{"formula": "Cl/Ge(001)-(2×1), Cl-covered everywhere but the reaction site", "case": "reaction F* + H* → HF(g) (recombinative desorption) at the two atoms of one dimer (Ge-F and Ge-H), surface cell area 2.56 nm²", "xc": "rev-vdW-DF2//r2SCAN+rVV10", "remark": "r2SCAN+rVV10 missed its lab check on barriers", "activation energy E_a [eV]": 1.47, "energy barrier of the reverse surface reaction, from adsorbed products [eV]": 0.85}
{"formula": "β-Si₃N₄(0001) passivated by 6.0 NH₂ and 6.0 NH per nm²", "case": "etch step (*N)2(*NH)Si(NH2) + HF(g) + H2O(g) → (*N)2SiF(NH2)···*NH2 + H2O(g) (HF adding across the Si-N back bond (to *NH), with H2O as the proton's relay), surface unit cell of 1.50 nm²", "xc": "ωB97M-V//r2SCAN+rVV10 with a CCSD(T) cluster correction", "remark": "r2SCAN+rVV10 missed its lab check on barriers; a lower path may exist", "intrinsic activation energy (relative to the adsorbed reactant) [eV]": 1.50, "relative energy of the transition state, with the separated reactants as zero [eV]": 0.22, "reverse activation energy from an intermediate [eV]": 0.66}
{"formula": "clean GaAs(110) surface", "case": "etch step *Ga + *AsH2 + HBr(g) → *Ga-Br + AsH3(g) (HBr turning AsH2 into AsH3; once the site has reacted with 2 HBr), 1.35 nm² supercell", "xc": "rev-vdW-DF2//r2SCAN+rVV10", "remark": "not checked against measurements; the barrier may be largely the molecule's release from another site", "energy barrier from the adsorbed reactants to the transition state [eV]": 0.43, "transition-state energy minus the sum of the isolated reactant energies [eV]": -0.22, "backward activation energy E_a,b (adsorbed products as reference) [eV]": 0.83}
{"formula": "α-SiO₂ (quartz) (10-10) with 7.6 vicinal Si–OH per nm²", "case": "etch step (*O)3SiF + HF(g) → (*O)2SiF2 + *OH (HF breaking the Si-O back bond), 1.31 nm² supercell", "xc": "HSE06-D3(BJ)//r2SCAN+rVV10 with a CCSD(T) cluster correction", "remark": "r2SCAN+rVV10 missed its lab check on barriers; a lower path may exist", "energy barrier from the adsorbed reactants to the transition state [eV]": 2.05, "transition-state energy minus the sum of the isolated reactant energies [eV]": 1.41, "reverse barrier [eV]": 1.71}
{"formula": "AlOF in amorphous form", "case": "ligand transfer F* + Al(C2H5)3 → C2H5* + AlF(C2H5)2, which hands C2H5 to a top Al atom (originally bonded to 4 F and 2 O), surface unit cell of 1.39 nm²", "xc": "HSE06-D3(BJ)//r2SCAN+rVV10", "remark": "r2SCAN+rVV10 missed its lab check on barriers; a higher saddle may lie on the way; a lower path may exist; one site of one small amorphous model; the saddle may be that of another motion; the starting site has a lower form", "intrinsic activation energy (relative to the adsorbed reactant) [eV]": 1.34, "relative energy of the transition state, with the separated reactants as zero [eV]": -0.07, "transition-state energy relative to the adsorbed products [eV]": 1.35}
{"formula": "bare anatase TiO2(101)", "case": "reaction NH3 → NH2* + H* (dissociative adsorption), 1.16 nm² cell", "xc": "r2SCAN+rVV10", "remark": "this method missed its lab check on barriers", "E_a (from the adsorbed state) [eV]": 1.27, "energy of the activated complex with the isolated reactants taken as zero [eV]": -0.02, "reverse barrier [eV]": 0.03}
{"formula": "bare tetragonal SrTiO3(001), SrO-ended", "case": "etch step CH3F(g) → CH3 (on 1 O) + F (on 2 Sr), with the surface's Ti-O parted (CH3F breaking its C-F bond), 1.21 nm² cell", "xc": "HSE06-D3(BJ)//r2SCAN+rVV10", "remark": "not checked against measurements", "intrinsic activation energy (relative to the adsorbed reactant) [eV]": 2.18, "relative energy of the transition state, with the separated reactants as zero [eV]": 1.73, "reverse barrier [eV]": 3.45}
{"formula": "Si(100)-(2×1), with one OH and one H on each dimer, and every OH on the same side of the row", "case": "etch step (*Si)2(*SiH)Si(OH) + HF(g) + HF(g) → (*Si)2SiF(OH) + *SiH2 + HF(g) (HF breaking the Si-Si dimer bond, with a second HF as the proton's relay), 1.18 nm² cell", "xc": "ωB97M-V//r2SCAN+rVV10 with a CCSD(T) cluster correction", "remark": "r2SCAN+rVV10 missed its lab check on barriers; a higher saddle may lie on the way; the surface is metastable, as it has a lower form", "intrinsic activation energy (relative to the adsorbed reactant) [eV]": 2.27, "relative energy of the transition state, with the separated reactants as zero [eV]": 0.98, "transition-state energy relative to the adsorbed products [eV]": 2.88}
{"formula": "4H-SiC(0001):OH (one OH per top Si)", "case": "reaction O-H* + SiH3(NiPr2) → O-SiH3* + HNiPr2 (first ligand exchange), surface cell area 0.98 nm²", "xc": "rev-vdW-DF2//r2SCAN+rVV10", "remark": "r2SCAN+rVV10 missed its lab check on barriers; a higher saddle may lie on the way; a lower path may exist; on the hexagonally stacked one of this polytype's two terraces", "activation barrier from the adsorbed state [eV]": 0.59, "ΔE‡ measured from the infinitely separated reactants [eV]": 0.15}
{"formula": "GaF₃ in amorphous form", "case": "ligand transfer F* + SiCl4 → Cl* + SiFCl3, which hands Cl to a top Ga atom (originally bonded to 5 F), surface unit cell of 1.39 nm²", "xc": "RPBE//r2SCAN+rVV10", "remark": "r2SCAN+rVV10 missed its lab check on barriers; one site of one small amorphous model", "intrinsic activation energy (relative to the adsorbed reactant) [eV]": 0.44, "relative energy of the transition state, with the separated reactants as zero [eV]": 0.73, "transition-state energy relative to the adsorbed products [eV]": 1.33, "overall barrier including desorption (largest rise from any state to a later one) [eV]": 0.73}
{"formula": "otherwise bare GaSb(110)", "case": "reaction Ga(CH3)2* → GaCH3* + CH3* (decomposition of an adsorbed fragment; the group's CH3 moves to a surface Ga atom that is three or more bonds from its site, and its Ga atom bonds to a surface Sb atom that is two bonds from its site) at two bonded surface atoms (Ga-CH3 and Sb-Ga(CH3)2), surface cell area 1.58 nm²", "xc": "RPBE//r2SCAN+rVV10", "remark": "r2SCAN+rVV10 missed its lab check on barriers; a lower path may exist", "reaction barrier, largest energy increase from a minimum to a saddle [eV]": 0.97, "reverse barrier [eV]": 0.37}
{"formula": "amorphous GeSe network", "case": "reaction Ge-Se + H2 → Ge-H + H-Se of one molecule with one Ge-Se bond, 3 typical bonds, averaged", "xc": "PBE0-D3(BJ) on r2SCAN+rVV10 geometries", "remark": "barely checked against measurements; a learned potential made the glass; probably about 0.2 eV too low, to judge by coupled cluster on molecules; many such bonds gave no path; at some sites the attacked bond doesn't fully break", "barrier height from the molecule's lowest-energy configuration adjacent to the bond [eV]": 1.66}
{"formula": "α-Al₂O₃(0001) bearing 15.3 bridging OH per nm² (hydroxylated)", "case": "reaction O-H* + GeH4 → O-GeH3* + H2 (first ligand exchange), 1.37 nm² surface cell", "xc": "HSE06-D3(BJ)//r2SCAN+rVV10", "remark": "r2SCAN+rVV10 missed its lab check on barriers", "E_a (from the adsorbed state) [eV]": 2.08, "energy of the activated complex with the isolated reactants taken as zero [eV]": 1.72, "reverse energy barrier from the product state before desorption [eV]": 1.81, "overall energy barrier including desorption (largest rise from any state to a subsequent one) [eV]": 2.08}
{"formula": "clean Si(001)-(2×1) under +1.5% biaxial strain", "case": "reaction Ge (adatom) + Si (top layer) → Ge (top layer) + Si (adatom) (an adatom's exchange into the top layer), surface cell area 2.44 nm²", "xc": "RPBE//r2SCAN+rVV10", "remark": "not checked against measurements; a bare dimer is flat rather than buckled in some state; a spin crossing wasn't calculated; its electronic state is in doubt; on this stretched face a flat dimer may be lower", "reaction barrier, largest energy increase from a minimum to a saddle [eV]": 1.24}
{"formula": "hydroxylated m-HfO₂(-111) (2.3 terminal OH nm⁻², 2.3 bridging OH nm⁻²)", "case": "reaction O-H* + WCl5 → O-WCl4* + HCl (first ligand exchange), surface cell area 1.31 nm²", "xc": "r2SCAN+rVV10", "remark": "this method missed its lab check on barriers; a higher saddle may lie on the way; other bonds change too", "activation barrier from the adsorbed state [eV]": 1.52}
{"formula": "Ge(111) with H termination away from the reaction site", "case": "reaction Br* + H* → HBr(g) (recombinative desorption) at two neighbouring top atoms (Ge-Br and Sn-H), surface cell area 1.25 nm²", "xc": "rev-vdW-DF2//r2SCAN+rVV10", "remark": "r2SCAN+rVV10 missed its lab check on barriers; no saddle was found", "activation energy E_a [eV]": 1.71}
{"formula": "amorphous InGaZnO₄ network", "case": "reaction In-O + H2S → In-SH + H-O of one molecule with one In-O bond, one representative bond of length 2.12 Å between the attacked In (bound to 5 O) and the departing O (bound to 4 In, at 90°, 99° and 117° to the bond)", "xc": "rev-vdW-DF2 on r2SCAN+rVV10 geometries", "remark": "barely checked against measurements; a learned potential made the glass; other bonds change too; probably about 0.2 eV too low, to judge by coupled cluster on molecules; the search is unsure in glasses with a metal; includes the molecule's move from another atom, where it may react more easily; the attacked bond doesn't fully break", "barrier height from the molecule's lowest-energy configuration adjacent to the bond [eV]": 0.54}
{"formula": "amorphous LaAlO₃ network", "case": "reaction Al-O + H2O → Al-OH + H-O of one molecule with one Al-O bond, for the bond that gave the lowest TS in the search", "xc": "r2SCAN+rVV10", "remark": "barely checked against measurements; a learned potential made the glass; probably about 0.2 eV too low, to judge by coupled cluster on molecules; the search is unsure in glasses with a metal; the molecule may have easier ways to react; the attacked bond doesn't fully break; includes the molecule's move from another atom, where it may react more easily", "barrier height from the molecule's lowest-energy configuration adjacent to the bond [eV]": 0.05}
{"formula": "non-crystalline Si₂N₂O with functional groups at areal densities of 1.7 nm⁻² (NH₂), 3.4 nm⁻² (OH) and 3.4 nm⁻² (NH)", "case": "etch step (*O)2Si(OH)2 + H2O(g) + H2O(g) → (*O)Si(OH)3 + *OH + H2O(g) (H2O breaking the Si-O back bond, with a second H2O as the proton's relay; once the site has reacted with 1 H2O), at the silicon atom originally bound to oxygen at 1.61, 1.62, 1.64 and 1.65 Å, with the 1.65 Å bond being cleaved, 1.18 nm² slab model", "xc": "HSE06-D3(BJ)//r2SCAN+rVV10", "remark": "r2SCAN+rVV10 missed its lab check on barriers; a higher saddle may lie on the way; its edge-sharing tetrahedra may be unusually reactive; one patch of a glass that a learned potential made; one site of one small amorphous model; the reference surface relaxed to a lower form; the surface is metastable, as it has a lower form", "energy barrier from the adsorbed reactants to the transition state [eV]": 1.42, "transition-state energy minus the sum of the isolated reactant energies [eV]": 0.08, "backward activation energy E_a,b (adsorbed products as reference) [eV]": 1.22}
{"formula": "otherwise bare InAs(110)", "case": "reaction Al(CH3)2* → AlCH3* + CH3* (decomposition of an adsorbed fragment; the group's CH3 moves to a surface In atom that is bonded to its site, and its Al atom bonds to a surface As atom that is two bonds from its site) at two bonded surface atoms (In-CH3 and As-Al(CH3)2), surface cell area 1.57 nm²", "xc": "HSE06-D3(BJ)//r2SCAN+rVV10", "remark": "r2SCAN+rVV10 missed its lab check on barriers; the surface rearranged as it relaxed", "activation energy from the start of the reaction path [eV]": 0.86, "reverse barrier [eV]": 0.34}
{"formula": "hydroxylated rutile SnO₂(110) with terminal OH at 4.7 nm⁻² and bridging OH at 4.7 nm⁻²", "case": "reaction O-H* + SnCl2 → O-SnCl* + HCl (first ligand exchange), surface cell area 1.29 nm²", "xc": "RPBE//r2SCAN+rVV10", "remark": "r2SCAN+rVV10 missed its lab check on barriers; a lower path may exist; other bonds change too; sensitive to the slab's thickness", "activation barrier from the adsorbed state [eV]": 0.97, "overall energy barrier including desorption (largest rise from any state to a later one) [eV]": 0.97}
{"formula": "clean AlAs(110)", "case": "reaction GeH4(g) → GeH3* + H* (dissociative adsorption; GeH3 goes to the Al atom and H to the As atom) at two bonded surface atoms (bare Al and bare As), 1.36 nm² cell", "xc": "HSE06-D3(BJ)//r2SCAN+rVV10", "remark": "r2SCAN+rVV10 missed its lab check on barriers", "E_a (from the adsorbed state) [eV]": 1.11, "energy of the activated complex with the isolated reactants taken as zero [eV]": 0.55, "reverse barrier [eV]": 0.72}
{"formula": "otherwise bare GaAs(110)", "case": "reaction CH3* + H* → CH4(g) (recombinative desorption) at two bonded surface atoms (Ga-CH3 and Bi-H), surface cell area 1.35 nm²", "xc": "ωB97M-V//r2SCAN+rVV10", "remark": "r2SCAN+rVV10 missed its lab check on barriers", "activation energy E_a [eV]": 1.17, "energy barrier of the reverse surface reaction, from adsorbed products [eV]": 2.10}
{"formula": "otherwise bare GaN(11-20) surface", "case": "reaction N2H4(g) + H* → N2H3* + H2(g) (exchange with a surface group; the molecule's H atom bonds to the surface group's H atom, and the rest of the molecule stays on the surface) at a surface Ga atom, 1.14 nm² surface cell", "xc": "HSE06-D3(BJ)//r2SCAN+rVV10", "remark": "not checked against measurements", "E_a (from the adsorbed state) [eV]": 1.79, "energy of the activated complex with the isolated reactants taken as zero [eV]": -0.24, "reverse energy barrier from the product state before desorption [eV]": 0.55}
{"formula": "hydroxyl-covered β-Ga₂O₃(010) surface bearing 5.8 terminal and 5.8 bridging OH groups nm⁻²", "case": "reaction O-GaEt2* + O3 → O-GaEt(CH2CH2-OOOH)* (oxidant's insertion; following O-H* + GaEt3 → O-GaEt2* + C2H6; the grafted Ga is bonded to one O and one OH of the surface), surface cell area 1.37 nm²", "xc": "ωB97M-V//r2SCAN+rVV10", "remark": "not checked against measurements; a higher saddle may lie on the way; a lower path may exist; an electron probably moves on adsorption; one determinant describes ozone poorly; the surface has already gained unpaired spins", "activation barrier from the adsorbed state [eV]": 1.80}
{"formula": "clean AlN(10-10) surface", "case": "reaction Zn(C2H5)2(g) → ZnC2H5* + C2H5* (dissociative adsorption; ZnC2H5 goes to the N atom and C2H5 to the Al atom) at two bonded surface atoms (bare Al and bare N), 1.23 nm² surface cell", "xc": "r2SCAN+rVV10", "remark": "this method missed its lab check on barriers; no saddle was found", "activation barrier from the start of the path [eV]": 0.00}
{"formula": "otherwise bare GaP(110) surface", "case": "reaction AsH2* + H* → AsH* + H2(g) (elimination from an adsorbed fragment; the group's H leaves with the other site's H) at two bonded surface atoms (Ga-AsH2 and P-H), 1.25 nm² surface cell", "xc": "rev-vdW-DF2//r2SCAN+rVV10", "remark": "not checked against measurements; a lower path may exist", "E_a [eV]": 1.66, "reverse energy barrier from the product state before desorption [eV]": 1.12}
{"formula": "clean bixbyite-type In₂O₃(111)", "case": "etch step CCl4(g) → CCl3 (near the surface, with no covalent bond to it) + Cl (on 2 In), where the CCl3 is held as a cation (CCl4 breaking its C-Cl bond), 1.78 nm² supercell", "xc": "r2SCAN+rVV10", "remark": "not checked against measurements", "energy barrier from the adsorbed reactants to the transition state [eV]": 0.62, "transition-state energy minus the sum of the isolated reactant energies [eV]": -0.27, "reverse barrier [eV]": 0.22, "overall activation barrier ΔE‡ (largest uphill difference between any state and a subsequent one) [eV]": 0.62}
{"formula": "clean Si(001)-2×1", "case": "reaction SiH2Cl2(g) → SiHCl2* + H* (dissociative adsorption; SiHCl2 goes to the Sb atom and H to the Si atom) at the two atoms of one dimer (bare Si and bare Sb), 2.36 nm² cell", "xc": "rev-vdW-DF2//r2SCAN+rVV10", "remark": "r2SCAN+rVV10 missed its lab check on barriers; a bare dimer is flat rather than buckled in some state; a lower path may exist; the saddle covers only part of the step", "activation barrier from the adsorbed state [eV]": 0.33, "ΔE‡ measured from the infinitely separated reactants [eV]": -0.15}
{"formula": "fluorine-terminated m-ZrO₂(-111) with a F surface density of 18.0 nm⁻²", "case": "ligand transfer F* + HCOOH → HCOO* + HF, which hands HCOO to a top Zr atom (originally bonded to 5 F and 3 O), surface unit cell of 1.33 nm²", "xc": "HSE06-D3(BJ)//r2SCAN+rVV10", "remark": "r2SCAN+rVV10 missed its lab check on barriers; the starting site has a lower form; the surface is metastable, as it has a lower form", "intrinsic activation energy (relative to the adsorbed reactant) [eV]": 0.93, "relative energy of the transition state, with the separated reactants as zero [eV]": -0.30, "transition-state energy relative to the adsorbed products [eV]": 0.00}